Q: What does rev-vdW-DF2 give for solid Ta(iPr-amd)(C5Me5)(NtBu) (molecular lattice, space group P212121, primitive-cell Z = 4) (remark: this method missed its lab check on differences between like compounds; this functional's sublimation energies depend on the pseudopotentials)?
A: The static sublimation energy without vibrational contributions is 132.8 kJ/mol, the latent heat of sublimation at 298 K, estimated by subtracting 2RT from the static energy is 127.9 kJ/mol, the energy required to separate the crystal into isolated molecules frozen at their crystal geometry is 136.8 kJ/mol and the energy change on relaxing an isolated molecule from its crystal geometry is -3.9 kJ/mol.

Q: What does RPBE ΔSCF on r²SCAN+rVV10 geometries give for a surface Ir atom (bonded to H and 9 Ir, and to Si of the adsorbate; 0.2 Å above the adsorbate-free surface's top heavy atom) beside reacted SiH2(NHtBu)2 (split into C8H20N2Si (on Ir) and 2 × H (on Ir)) on bare Ir(111) slab (surface coverage 0.63 nm⁻²) (remark: its lab check passed, but had no case like this; other products may be lower)?
A: The Ir 4f7/2 BE (vs. EF, one-point calibration to experiment) is 60.59 eV and the Ir 4f7/2 chemical shift referenced to the substrate's own Ir 4f7/2 line is -0.22 eV.

Q: What does LAK ΔSCF on r²SCAN geometries give for an O atom (neighbours In at 2.08 Å (which has 4 O), In at 2.10 Å (5 O), In at 2.17 Å (6 O); 2.49 Å from the defect) at interstitial H (charge -1; as H on metal; nearest metals In at 1.8 Å, In at 1.9 Å, In at 2.1 Å, Zn at 3.1 Å and In at 3.4 Å) in amorphous In-Zn-O with In:Zn = 5:1 (remark: not checked against measurements; a learned potential made the glass; the structure isn't a minimum in HSE06; usually not the lowest form at this charge; without the cell's charged background, about 0.2 eV higher per unit of positive charge)?
A: The core-electron binding energy shift ΔCEBE of O 1s from the O mean in the defect-free film is -0.62 eV.

Q: What does PBEsol on HSE06 geometries give for La on Hf's site next to interstitial H in HfSiO4 in I41/amd (charge +1, spin 1/2, about C1 symmetry, nucleus: Hf with 8 O at 2.03 to 2.30 Å, 2.08 Å from the atom with the most spin) (remark: the defect's images may have set the spin's place)?
A: The ∫(ρ↑ − ρ↓) dV over the atom's Voronoi cell is -0.009 electrons.

Task: estimate the ωB97M-V//r²SCAN+rVV10 result for pyridine adsorbed on β-Si3N4(0001) with 6.0 Cl and 6.0 NH per nm² (coverage 0.67 × 10¹⁴ cm⁻², molecular state) (remark: not checked against measurements).
Answer: Ead (negative values indicate attraction to the surface) -0.38 eV

Q: What does r²SCAN+rVV10 give for a gain peak (mostly the bend of NH bonded to C and two W; the higher in wavenumber of 2 such) in the infrared difference spectrum (after less before, reacting groups only, field normal to the surface, 20 cm-1 line width) of the step aniline → NHPh* + H* (aniline dissociates at a bond to H) on bare tungsten (110) substrate (1.1 nm² surface cell) (remark: not checked against measurements; the product may have lower forms)?
A: The increase in infrared intensity per cell (equivalent single line of the same height) is 1.5 km/mol.

Task: estimate the r²SCAN result for AlP (F-43m) with Ge on 3.12% of the Al sites (7.6×10²⁰ cm⁻³) (periodic array of neutral dopants, at the undoped r2SCAN lattice, site symmetry -43m) (remark: not checked against measurements).
Answer: average distance from Ge to its nearest neighbors 2.388 Å, deviation of the germanium position from the ideal site 0.00 Å and average bond length of the replaced host atom before doping 2.372 Å

Task: estimate the r²SCAN-D4/SMD//B3LYP-D4 result for hydrolytic cleavage of the germanium–silicon bond of the SiGe model compound Ge(SiH3)(OH)2-SiH3 by H2O in an aqueous medium (pure water, 2 explicit water molecules added, direct reaction, no adduct formed) (remark: this method missed its lab check; ωB97M-V's barriers for Ge and SiGe are far above those from measured etch rates).
Answer: ΔG‡(25 °C, largest rise from reactants or any earlier minimum) 156.2 kJ/mol and log10 of the per-bond transition state theory rate in s⁻¹ at 25 °C in pure H2O -14.6

Task: estimate the LAK on r²SCAN geometries result for a Zn atom (neighbours O at 1.96, 2.07, 2.14 and 2.16 Å; H at 1.82 Å; nearest metal Zn at 2.96 Å; 1.82 Å from the defect) at two interstitial H from a split H2 (charge 0; as one H on metal and a hydroxyl; the metals nearest to either H are Zn at 1.8 Å, In at 2.0 Å, Zn at 2.5 Å, In at 2.6 Å and In at 2.6 Å) in amorphous In-Zn-O with In:Zn = 2:1 (remark: such values missed their lab check; a learned potential made the glass; the sign means little, as η is near 1).
Answer: ⁶⁷Zn quadrupolar coupling constant C_Q 20.8 MHz and quadrupolar asymmetry parameter ηQ 0.98

Task: estimate the r²SCAN on HSE06 geometries result for a niobium–zirconium defect pair (Nb(Hf)–Zr(Hf)) in m-hafnium oxide (charge -1, spin 1, about C1 symmetry, nucleus: O with 3 Hf at 2.13 to 2.21 Å and 1 Nb at 2.22 Å, 2.22 Å from the atom with the most spin) (remark: in a test radical the isotropic part was over 25% off the all-electron value).
Answer: isotropic part of the ¹⁷O hyperfine tensor -1.59 MHz and electron–nuclear dipolar coupling constant T for ¹⁷O (A∥ = A_iso + 2T) -1.71 MHz

Task: estimate the rev-vdW-DF2 result for the reaction Si3H8* + Br* → SiH3SiH2SiH2* + HBr* on Si-terminated NbSi2(10-12) precovered with 6.5 Br per nm² (supercell area of 1.53 nm²) (remark: not checked against measurements; the surface itself rearranges; an adsorbed state may be short-lived).
Answer: reaction energy relative to isolated adsorbed species, without coadsorbate interactions 0.44 eV

Task: estimate the rev-vdW-DF2 result for the band of the antisymmetric Ge-H stretch of GeH3 bonded to Si (4 modes per cell) at the reacting site after the step Ge2H6(g) → GeH3* + GeH3* (at an adatom and the nearest rest atom (bare Si and bare Si)) on clean Si(111)-2×2 with adatoms (1.5 nm² cell) (remark: the product may have lower forms).
Answer: mean bond distance of the stretching bonds 1.543 Å

Q: What does PBEsol on HSE06 geometries give for a magnesium–titanium defect pair (Mg(In)–Ti(In)) in cubic indium oxide (charge +1, spin 1/2, on the In site with 6 O at a mean 2.18 Å and the In site with 6 O at a mean 2.19 Å, about C1 symmetry, nucleus: In with 6 O at 2.15 to 2.32 Å, 3.65 Å from the atom with the most spin) (remark: a lower, rearranged state exists)?
A: The e²Qq/h of ¹¹⁵In is 172 MHz and the ∫(ρ↑ − ρ↓) dV over the atom's Voronoi cell is -0.002 electrons.

Task: estimate the optB86b-vdW on r²SCAN geometries result for vacancy-assisted germanium migration in Pd2Si (palladium silicide) in P-62m (substitutional on the Pd site, paired with a Pd vacancy, chemical potentials limited by the elemental phases or spontaneous vacancy formation, competing compounds neglected) (remark: the same calculation in r2SCAN missed its lab check; diffusion in real samples may be far faster).
Answer: activation energy of diffusion with equilibrium vacancies, Pd-rich 2.40 eV and activation energy of diffusion with equilibrium vacancies, Si-rich 1.39 eV

Task: estimate the HSE06 result for a sulfur–vacancy defect pair (S(O)–Va(O)) in wurtzite zinc oxide (total magnetic moment 0 μB for q = +2 and 1 μB for q = +1, metastable configuration at q = +1) (remark: one charge is never the lowest (negative U); such barriers missed their lab check, and real ones can be far lower).
Answer: Eb,p (classical, CC diagram, q = +1 before capture) 0.11 eV

Q: What does harmonic transition-state theory on rev-vdW-DF2 give for the reaction Ti(CH3)2Cp2* → Ti(cyclo[CCHCHCHCH])(CH3)2(Cp)* + H* on Si-terminated C54-TiSi2(111) precovered with 8.8 Cl per nm² (supercell area of 1.82 nm²) (remark: this method missed its lab check on clean surfaces' barriers; the surface itself rearranges; the layer rearranges into a lower form than its reference; the barrier may be far too high, as the path may not begin at the reactant's lowest pose; counts from the reactant's rearranged layer; the top may be too high, as its layer is in a higher form than the reactant's; may include a further rebuilding of the surface; may be too fast, as any rise to the separated fragments isn't counted)?
A: The lg(k_fwd/s⁻¹) at 200 °C is -14.8, the lg(k_fwd/s⁻¹) at 300 °C is -9.8 and the lg(k_fwd/s⁻¹) at 400 °C is -6.4.

Task: estimate the r²SCAN result for a Ga atom (bonded to 4 O; 3.88 Å from the defect) at an O vacancy (charge 0; the missing O was bonded to 3 Ga; nearest metals Ga at 1.6 Å, Ga at 1.6 Å, Ga at 2.9 Å, Zn at 3.7 Å and Ga at 3.7 Å) in amorphous Ga-Zn oxide (Ga:Zn = 5:1) (remark: not checked against measurements; a learned potential made the glass; with the core hole its sign may differ).
Answer: initial-state Ga 1s core-level shift (CLS) from the mean Ga binding energy in the defect-free film -0.38 eV and Ga 1s binding energy shift without final-state effects, relative to the same atom in the absence of the defect -0.37 eV

Task: estimate the PBEsol ΔSCF on HSE06 geometries result for a C atom (bonded to 3 Si at 1.78 Å; 2.0 Å from the defect's centre; 3.2 Å into the 4H-SiC from the interface at the C face (000-1) of 4H-SiC) at a Si vacancy (charge -3; spin moment 1 μB; 3.8 Å into the 4H-SiC from the interface at the C face (000-1) of 4H-SiC) in a stack of SiO2 on the {0001} faces of 4H-SiC (remark: atoms' shifts narrowly missed their lab check; one small model of the interface; the mean of any spin-split line).
Answer: ΔBE (C 1s, same atom, with defect minus without) -2.94 eV

Q: What does ωB97M(2) with measured sublimation enthalpies give for the reaction MoF6(g) + 3/2 SiHCl3(g) + 3/2 H2(g) → Mo(s) + 3/2 SiF4(g) + 9/2 HCl(g) (remark: the same calculation in ωB97M-V missed its lab check)?
A: The reaction enthalpy at 298 K is -4.64 eV.

Task: estimate the r²SCAN on r²SCAN+rVV10 geometries result for an N atom (in C12H29N3Ta; bonded to C and Ta) of the adsorbed product of the step O-H* + Ta(NtBu)(NEt2)3 → O-Ta(NtBu)(NEt2)2* + HNEt2 on monoclinic ZrO2(001) hydroxylated to 7.5 bridged OH groups/nm² (surface coverage 0.93 nm⁻²) (remark: the product may have lower forms).
Answer: net Bader charge of the nitrogen atom in the ground state -1.23 e, QTAIM charge of N in the presence of the core hole, including the hole's charge -1.12 e and Bader electrons gained by the adsorbate upon core-hole creation (overestimates the charge transfer) 0.21

Q: What does rev-vdW-DF2 on r²SCAN+rVV10 geometries give for one Cs atom on free-standing monolayer 1T-ZrS2 with two S vacancies, one in each face and as close as they can be (remark: the same calculation in r2SCAN+rVV10 missed its lab check; the empty opening is metastable)?
A: The Eb at the lowest-energy site, relative to the free atom (positive = bound) is 2.68 eV, the saddle-point energy for passing through, measured from the free-atom limit is 0.00 eV, the ΔE at the most stable site, relative to an adatom on the defect-free sheet is 0.34 eV and the energy at the top of the pass-through path measured from the adatom state on the pristine monolayer is 3.02 eV.

Q: What does rev-vdW-DF2 give for surface-bound P atom on Si-terminated Mo5Si3(110)?
A: The adsorbate net charge from Bader charge analysis is -0.68 e, the ΔΦ_ads at an area of 1.01 nm² per adsorbate is 0.09 eV and the highest adsorbate normal-mode frequency (harmonic approximation) is 343 cm^-1.

Task: estimate the r²SCAN+rVV10 result for isolated Cd atom on defective free-standing ML InSe (one V_Se, upper face) (adsorption site on approach from below).
Answer: electrons lost by Cd according to Bader charge analysis 0.07 e, m_Hirshfeld(Cd) 0.00 μB, net spin magnetization 0.0 μB and closest Cd–Se distance 3.56 Å

Task: estimate the RPBE on rescaled r²SCAN geometries result for O bound to the N vacancy in ZrN (zirconium nitride) in Fm-3m (remark: not checked against measurements).
Answer: log₁₀ cv for 50% O trapping at 100 °C (cv in vacancies per host atom) -53.0, log₁₀ cv for 50% O trapping at 400 °C (cv in vacancies per host atom) -29.7 and log₁₀ cv for 50% O trapping at 800 °C (cv in vacancies per host atom) -18.9